Relaxed structures from a DFT study of interstitial Li at the P core of the perfect 60° dislocation in InP (F-43m)

They can include metastable forms and reference structures, such as a clean host or a free molecule. Learned potentials proposed many of the starting structures, and made any amorphous part.

The defect in the dipole's cell (In288LiP288, charge +1), relaxed in r2SCAN:
577
Lattice="19.6787 -20.5315 -0.9592 23.5939 20.5315 0.4259 0 0 16.707" pbc="T T T"
P 23.937 -3.849 -0.061
In 19.062 -2.986 -0.063
In 26.348 -2.991 -0.056
P 16.718 -3.883 0.046
P 21.715 -7.258 0.126
P 29.092 -7.191 0.137
In 24.12 -6.411 0.092
P 31.575 -3.568 0.092
P 21.515 -17.534 0.213
In 23.97 -16.657 0.207
P 24.137 -14.09 0.225
In 26.58 -13.256 0.231
P 26.643 -10.671 0.192
In 21.779 -9.819 0.202
In 29.077 -9.804 0.216
In 16.911 -6.427 0.21
In 31.517 -6.224 0.192
In 16.808 -16.68 0.273
P 16.95 -14.126 0.34
In 19.345 -13.242 0.265
P 19.381 -10.686 0.263
P 11.389 -0.647 0.265
In 14.624 -9.848 0.4
P 14.552 -7.316 0.412
In 34.202 -2.891 0.41
P 12.246 -10.711 0.538
In 12.049 -3.103 0.469
In 9.823 -6.625 0.646
P 42.136 -0.466 0.587
In 37.466 0.438 0.62
P 34.991 -0.413 0.699
P 7.408 -7.334 0.769
P 9.791 -4.137 0.807
P 38.002 2.958 0.772
In 5.35 -2.937 0.934
In 33.451 4.067 0.943
In 35.86 7.304 0.892
P 33.443 6.573 1.004
P 6.026 -0.448 1.145
In 1.313 0.466 1.11
P 31.093 3.185 1.07
In 31.016 10.682 1.109
In 8.547 0.381 1.168
P 9.211 2.893 1.19
P 11.777 6.249 1.248
In 28.661 7.352 1.176
P 28.618 9.875 1.209
In 11.783 3.607 1.288
P 26.312 6.421 1.303
In 14.185 7.222 1.329
P 14.207 9.832 1.257
P 21.487 9.814 1.343
In 16.646 10.676 1.326
In 23.886 10.693 1.309
P 23.95 13.249 1.347
P 16.725 13.257 1.328
In 26.343 14.15 1.3
In 26.448 3.877 1.355
P 19.119 6.393 1.383
In 21.526 7.254 1.37
In 19.173 14.094 1.368
P 19.4 16.656 1.437
P 26.539 16.7 1.397
In 21.858 17.546 1.441
P 14.942 -0.568 1.493
P 16.871 2.956 1.46
P 24.106 2.957 1.465
In 19.278 3.832 1.478
In 17.279 0.403 1.639
P 22.163 -0.466 1.72
P 29.321 -0.42 1.713
In 24.529 0.425 1.708
P 20.287 -3.853 2.045
In 22.67 -2.993 2.002
In 31.423 0.86 2.024
P 27.681 -3.805 2.068
In 15.505 -3.027 2.121
In 30.121 -2.894 2.118
P 25.376 -7.246 2.192
In 20.492 -6.406 2.208
In 27.799 -6.383 2.208
In 20.355 -16.66 2.307
P 20.524 -14.102 2.348
In 22.939 -13.233 2.314
P 22.993 -10.667 2.291
P 30.279 -10.728 2.315
In 25.413 -9.82 2.274
P 18.113 -7.278 2.298
P 32.73 -7.16 2.304
P 17.936 -17.57 2.352
In 15.806 -13.235 2.439
In 18.191 -9.826 2.356
P 15.808 -10.696 2.477
In 13.362 -6.488 2.517
In 35.202 -6.387 2.454
P 13.222 -3.966 2.529
P 35.391 -3.809 2.505
In 11.05 -9.912 2.644
In 37.908 -2.992 2.569
P 11.015 -7.404 2.717
P 38.563 -0.485 2.698
In 41.014 0.433 2.681
In 34.047 0.685 2.832
In 6.284 -6.444 2.876
In 8.768 -3.178 2.925
In 36.951 3.922 2.874
P 6.368 -3.908 3.004
P 34.557 3.166 3.01
P 37.014 6.448 2.966
In 32.26 7.375 3.109
P 2.441 -0.428 3.195
In 4.908 0.464 3.231
In 29.917 4.051 3.17
P 32.219 9.887 3.181
P 9.514 -0.732 3.287
P 5.479 2.993 3.251
In 7.987 3.797 3.279
P 8.104 6.38 3.281
P 29.869 6.558 3.251
In 10.566 7.184 3.328
In 13.002 10.75 3.331
In 27.446 10.726 3.31
In 13.551 0.255 3.435
P 13.139 2.838 3.384
P 27.647 3.011 3.449
P 15.453 6.373 3.424
In 25.117 7.281 3.396
P 17.863 9.812 3.419
P 25.069 9.83 3.39
In 20.284 10.668 3.432
P 27.48 13.263 3.375
In 22.78 14.114 3.444
In 15.552 3.79 3.506
In 22.902 3.842 3.544
P 22.738 6.395 3.46
In 17.877 7.239 3.462
P 20.363 13.233 3.454
P 23.006 16.67 3.522
In 25.427 17.589 3.497
P 20.522 2.966 3.58
P 18.549 -0.459 3.766
P 25.76 -0.473 3.831
In 20.923 0.423 3.775
In 28.077 0.499 3.762
P 23.937 -3.849 4.115
In 19.058 -2.979 4.112
In 26.348 -2.991 4.12
P 16.719 -3.888 4.223
P 21.715 -7.258 4.303
P 29.092 -7.193 4.314
In 24.12 -6.41 4.268
P 31.576 -3.567 4.268
P 21.517 -17.533 4.39
In 16.808 -16.68 4.449
In 23.974 -16.657 4.382
P 24.138 -14.091 4.402
In 26.582 -13.258 4.405
In 19.345 -13.243 4.441
P 19.381 -10.687 4.439
P 26.644 -10.672 4.369
In 21.779 -9.819 4.378
In 29.078 -9.807 4.391
In 16.911 -6.428 4.388
In 31.517 -6.222 4.368
P 11.414 -0.633 4.412
P 16.95 -14.125 4.517
In 14.624 -9.851 4.578
P 14.554 -7.321 4.591
In 12.059 -3.087 4.636
In 34.204 -2.89 4.586
P 12.246 -10.713 4.715
In 9.825 -6.618 4.823
P 42.135 -0.464 4.764
In 37.474 0.437 4.794
P 7.41 -7.331 4.946
P 35.004 -0.415 4.874
P 38.003 2.958 4.949
P 9.801 -4.129 4.983
In 5.351 -2.935 5.112
In 33.449 4.067 5.121
In 35.859 7.303 5.07
P 31.091 3.184 5.246
P 33.442 6.572 5.181
P 6.034 -0.448 5.323
In 8.561 0.384 5.347
In 1.313 0.467 5.286
In 31.017 10.684 5.286
P 9.211 2.897 5.371
In 11.786 3.612 5.449
P 11.774 6.255 5.429
In 28.662 7.353 5.354
P 14.208 9.829 5.432
P 28.62 9.877 5.386
In 26.452 3.879 5.533
P 26.313 6.422 5.481
In 14.186 7.217 5.494
In 21.523 7.253 5.545
P 21.487 9.813 5.519
In 16.645 10.676 5.501
In 23.886 10.693 5.485
P 23.95 13.249 5.524
P 16.725 13.258 5.504
In 19.173 14.095 5.545
In 26.344 14.151 5.476
P 14.929 -0.564 5.624
P 16.86 2.954 5.614
P 24.111 2.958 5.643
In 19.268 3.828 5.645
P 19.118 6.39 5.557
P 19.399 16.657 5.614
P 26.54 16.7 5.574
In 21.857 17.547 5.617
In 17.265 0.404 5.807
P 22.165 -0.465 5.897
P 29.32 -0.421 5.889
In 24.53 0.426 5.886
P 20.287 -3.851 6.219
P 27.681 -3.805 6.245
In 22.669 -2.992 6.178
In 31.422 0.858 6.196
In 15.502 -3.013 6.287
In 30.121 -2.894 6.294
In 25.413 -9.819 6.449
P 25.376 -7.245 6.368
In 20.491 -6.404 6.385
In 27.798 -6.383 6.384
P 17.936 -17.569 6.529
In 20.355 -16.659 6.483
P 20.523 -14.101 6.525
In 22.939 -13.233 6.49
P 22.992 -10.667 6.468
P 30.279 -10.726 6.494
In 18.192 -9.829 6.533
P 18.115 -7.282 6.474
P 32.73 -7.159 6.48
In 15.806 -13.236 6.616
In 35.203 -6.386 6.63
P 15.809 -10.697 6.655
In 13.362 -6.484 6.692
P 13.223 -3.961 6.7
P 35.39 -3.808 6.683
In 37.908 -2.991 6.746
In 11.05 -9.911 6.82
P 11.016 -7.403 6.892
P 38.561 -0.484 6.879
In 41.013 0.434 6.858
In 34.047 0.682 7.001
In 6.284 -6.442 7.052
In 8.772 -3.176 7.1
In 36.95 3.921 7.05
P 37.014 6.447 7.143
P 6.372 -3.907 7.18
P 34.557 3.163 7.186
In 29.918 4.047 7.348
In 32.26 7.375 7.286
P 2.441 -0.428 7.37
In 4.908 0.464 7.403
P 5.479 2.993 7.429
P 29.869 6.555 7.429
P 32.219 9.887 7.358
P 9.521 -0.73 7.47
In 7.987 3.798 7.454
P 8.104 6.381 7.459
In 10.565 7.186 7.503
In 27.446 10.727 7.487
In 13.002 10.751 7.503
In 13.543 0.252 7.561
P 13.138 2.838 7.56
P 27.646 3.01 7.628
P 15.453 6.374 7.596
P 22.738 6.395 7.636
In 17.877 7.239 7.633
In 25.117 7.282 7.573
P 17.863 9.813 7.594
P 25.069 9.83 7.566
In 20.285 10.668 7.608
P 20.363 13.233 7.63
P 27.481 13.264 7.552
In 22.78 14.114 7.62
P 20.523 2.965 7.747
In 15.551 3.79 7.658
In 22.903 3.842 7.717
P 23.006 16.67 7.698
In 25.426 17.589 7.673
P 18.545 -0.459 7.937
In 20.92 0.422 7.949
In 28.079 0.499 7.94
P 25.762 -0.473 8.009
P 23.936 -3.849 8.292
In 19.058 -2.978 8.286
In 26.348 -2.991 8.297
In 24.12 -6.41 8.445
P 16.72 -3.891 8.388
P 31.575 -3.568 8.445
P 26.643 -10.67 8.545
P 21.714 -7.257 8.479
P 29.092 -7.191 8.49
In 31.517 -6.223 8.545
P 21.515 -17.533 8.566
In 16.808 -16.68 8.626
In 23.97 -16.657 8.557
P 24.137 -14.09 8.578
In 26.58 -13.255 8.581
In 19.345 -13.242 8.619
P 19.38 -10.685 8.619
In 21.779 -9.818 8.555
In 29.077 -9.803 8.568
In 16.912 -6.43 8.561
P 11.426 -0.631 8.587
P 16.95 -14.126 8.694
In 14.624 -9.849 8.755
P 14.553 -7.318 8.767
In 12.062 -3.089 8.807
In 34.202 -2.891 8.764
P 12.245 -10.712 8.892
P 42.136 -0.465 8.94
In 9.826 -6.619 8.998
In 37.466 0.438 8.973
P 7.411 -7.331 9.122
P 34.992 -0.413 9.052
P 38.002 2.958 9.126
P 9.804 -4.129 9.158
In 35.859 7.303 9.246
In 5.351 -2.937 9.286
In 33.451 4.067 9.297
P 31.093 3.185 9.425
P 33.443 6.572 9.358
P 6.029 -0.448 9.499
In 8.549 0.382 9.521
In 1.313 0.467 9.461
In 28.661 7.353 9.53
In 31.017 10.684 9.462
P 9.21 2.894 9.553
In 11.781 3.614 9.611
P 11.776 6.254 9.61
P 14.207 9.836 9.607
P 28.619 9.877 9.563
In 26.449 3.878 9.71
P 19.119 6.392 9.73
P 26.312 6.422 9.658
In 14.184 7.228 9.656
In 21.526 7.254 9.72
P 21.487 9.813 9.695
In 16.647 10.677 9.676
In 23.886 10.693 9.661
P 23.95 13.249 9.701
P 16.726 13.259 9.681
In 19.173 14.094 9.721
In 26.344 14.151 9.653
P 14.94 -0.583 9.756
P 16.872 2.953 9.766
P 24.106 2.957 9.821
In 19.28 3.831 9.812
P 19.399 16.656 9.79
P 26.539 16.7 9.75
In 21.857 17.547 9.794
In 17.268 0.402 9.981
P 22.163 -0.466 10.072
P 29.322 -0.42 10.067
In 24.528 0.425 10.062
P 20.286 -3.852 10.395
P 27.681 -3.805 10.422
In 22.669 -2.993 10.355
In 31.423 0.86 10.378
P 25.376 -7.245 10.545
In 15.506 -3.027 10.454
In 30.121 -2.894 10.472
P 22.992 -10.667 10.645
In 25.413 -9.819 10.626
In 20.491 -6.404 10.561
In 27.798 -6.382 10.562
P 17.936 -17.57 10.705
In 20.354 -16.659 10.66
P 20.524 -14.101 10.701
In 22.939 -13.232 10.667
P 30.278 -10.723 10.67
In 18.19 -9.823 10.711
P 18.111 -7.274 10.654
P 32.73 -7.161 10.657
In 15.806 -13.234 10.793
P 15.808 -10.695 10.832
In 35.202 -6.387 10.807
In 13.361 -6.483 10.868
P 13.222 -3.958 10.878
P 35.39 -3.809 10.859
In 37.908 -2.992 10.923
In 11.051 -9.91 10.996
In 41.014 0.433 11.034
P 11.016 -7.402 11.068
P 38.563 -0.485 11.052
In 6.282 -6.447 11.229
In 34.047 0.685 11.186
In 36.951 3.922 11.228
In 8.765 -3.188 11.274
P 37.014 6.449 11.32
P 6.365 -3.911 11.357
P 34.558 3.165 11.364
P 2.439 -0.428 11.547
In 29.918 4.051 11.524
In 32.261 7.376 11.462
P 32.22 9.888 11.535
P 9.501 -0.741 11.64
In 13.468 0.186 11.625
In 4.904 0.465 11.58
P 5.474 2.994 11.605
In 7.976 3.802 11.627
P 8.101 6.384 11.635
P 29.869 6.559 11.605
In 10.56 7.192 11.679
In 25.115 7.28 11.75
P 25.067 9.828 11.743
In 13.003 10.749 11.683
In 27.445 10.724 11.664
P 27.478 13.261 11.729
P 13.166 2.829 11.753
P 27.647 3.011 11.804
In 15.592 3.852 11.777
P 15.455 6.409 11.768
P 22.735 6.393 11.813
In 17.89 7.249 11.808
P 17.865 9.818 11.771
In 20.287 10.671 11.784
P 20.363 13.234 11.807
In 22.78 14.114 11.797
In 25.426 17.589 11.85
P 20.513 2.96 11.925
In 22.898 3.84 11.897
P 23.005 16.67 11.875
P 18.544 -0.462 12.109
In 20.923 0.418 12.126
In 28.078 0.499 12.116
P 25.761 -0.473 12.185
P 23.937 -3.849 12.468
In 19.062 -2.983 12.464
In 26.348 -2.991 12.474
In 24.12 -6.41 12.622
P 16.715 -3.875 12.571
P 31.577 -3.568 12.622
P 21.514 -17.533 12.743
In 23.969 -16.656 12.736
P 26.643 -10.67 12.722
In 21.779 -9.819 12.732
In 29.076 -9.803 12.746
P 21.715 -7.257 12.656
P 29.092 -7.191 12.667
In 16.909 -6.421 12.743
In 31.518 -6.223 12.722
In 16.809 -16.68 12.803
P 24.136 -14.09 12.755
In 26.579 -13.255 12.759
In 19.345 -13.242 12.795
P 19.381 -10.685 12.794
P 11.399 -0.626 12.762
P 16.95 -14.126 12.871
In 14.624 -9.847 12.932
P 14.552 -7.314 12.944
In 34.205 -2.89 12.94
In 12.055 -3.087 12.984
P 12.246 -10.71 13.068
P 42.134 -0.465 13.117
In 37.474 0.437 13.148
In 9.826 -6.62 13.175
P 35.004 -0.415 13.227
P 7.41 -7.332 13.299
P 9.8 -4.13 13.335
P 38.003 2.958 13.303
In 35.86 7.305 13.423
In 5.348 -2.939 13.464
In 33.45 4.068 13.474
P 33.443 6.573 13.535
In 1.311 0.467 13.639
P 31.092 3.185 13.599
In 31.017 10.683 13.639
P 6.023 -0.448 13.676
In 8.54 0.378 13.697
P 9.193 2.893 13.724
In 28.662 7.352 13.708
P 28.619 9.876 13.74
In 11.742 3.63 13.805
P 11.771 6.261 13.783
P 26.312 6.422 13.834
P 14.208 9.829 13.787
In 23.884 10.69 13.838
In 26.342 14.149 13.83
Li 14.48 1.967 13.875
In 26.449 3.878 13.886
P 19.11 6.384 13.911
In 14.185 7.218 13.851
In 21.521 7.248 13.899
P 21.484 9.808 13.872
In 16.646 10.676 13.855
P 23.948 13.246 13.877
P 16.725 13.258 13.858
In 19.172 14.095 13.899
P 26.537 16.699 13.927
P 14.89 -0.545 13.97
P 16.84 2.962 13.969
P 24.107 2.957 13.996
In 19.286 3.825 13.998
P 19.399 16.656 13.967
In 21.857 17.547 13.971
P 22.164 -0.467 14.249
P 29.321 -0.421 14.242
In 17.284 0.37 14.166
In 24.53 0.425 14.239
In 22.67 -2.994 14.532
In 31.423 0.858 14.55
P 20.287 -3.852 14.573
P 27.681 -3.805 14.599
In 15.507 -3.026 14.646
In 30.121 -2.895 14.647
P 25.376 -7.245 14.722
In 20.492 -6.406 14.738
In 27.798 -6.383 14.739
In 20.354 -16.66 14.837
In 22.939 -13.232 14.845
P 22.992 -10.667 14.822
P 30.278 -10.724 14.847
In 25.413 -9.819 14.804
P 18.113 -7.277 14.828
P 32.73 -7.161 14.834
P 17.936 -17.57 14.883
P 20.523 -14.102 14.878
In 18.191 -9.826 14.886
In 15.806 -13.235 14.97
P 15.809 -10.696 15.007
In 13.363 -6.476 15.045
In 35.202 -6.387 14.984
P 35.39 -3.809 15.037
P 13.218 -3.947 15.055
In 37.908 -2.991 15.1
In 11.052 -9.908 15.173
P 11.018 -7.398 15.246
P 38.561 -0.485 15.232
In 41.013 0.433 15.212
In 6.282 -6.446 15.406
In 34.048 0.682 15.354
In 36.951 3.922 15.404
P 6.366 -3.91 15.533
In 8.766 -3.184 15.453
P 34.558 3.163 15.54
P 37.014 6.448 15.496
In 32.261 7.376 15.639
P 2.438 -0.428 15.724
In 29.918 4.048 15.701
P 32.221 9.889 15.711
P 9.508 -0.738 15.816
In 4.902 0.465 15.76
P 5.474 2.993 15.782
In 7.977 3.801 15.813
P 8.101 6.383 15.812
P 29.87 6.556 15.782
In 27.445 10.725 15.84
P 13.159 2.817 15.911
In 10.561 7.191 15.863
In 25.115 7.28 15.926
P 17.864 9.815 15.949
P 25.067 9.829 15.92
In 13.003 10.749 15.861
P 27.478 13.262 15.905
In 13.559 0.165 16.041
P 27.646 3.01 15.98
P 15.454 6.394 15.959
P 22.735 6.393 15.99
In 17.886 7.245 15.995
In 20.286 10.669 15.962
P 20.363 13.233 15.984
In 22.78 14.113 15.974
In 25.425 17.589 16.027
P 20.513 2.962 16.109
In 15.584 3.831 16.086
In 22.898 3.84 16.071
P 23.005 16.67 16.051
P 18.547 -0.463 16.299
In 20.925 0.419 16.303
In 28.079 0.499 16.293
P 25.761 -0.473 16.362
